{"compound": "Ge1 Hf1 O8 Si2", "space_group": "P3m1", "system": "at 4.5 GPa", "method": "MACE-MPA-0 (machine-learned potential)", "volume [Å³ per atom]": 20.4}